DFT results

HISS gives a pair made of a phosphorus-for-germanium substitution and a silicon vacancy in zinc-blende Si$_{0.5}$Ge$_{0.5}$ in F$\bar{4}$3m (ordered-alloy cell, N↑ − N↓ equivalent to 1 μB with defect charge 0 and 2 μB with defect charge -1) (remark: the spin is unsure) a mass-weighted atomic displacement between the relaxed 0 and -1 charge states of 4.11 amu^½ Å and a largest shift in atomic position between the relaxed 0 and -1 charge states of 0.25 Å. HSE06 hybrid DFT gives monoclinic (P21/c) Hf$_{0.5}$Zr$_{0.5}$O$_2$ with La on 12.5% and Ti on 6.25% of cation sites and compensating vacancies on 3.12% of O sites (relaxed lattice parameters and positions (zero stress), one Hf$_{13}$Zr$_{13}$La$_4$Ti$_2$O$_{62}$ SQS, no configurational averaging) an average low-frequency dielectric constant at constant strain of 21.5, an ε$_{min}$^S (static, smallest principal value) of 18.0, an intermediate principal static dielectric constant at constant strain of 22.9 and an ε$_{max}$^S (static, largest principal value) of 23.8.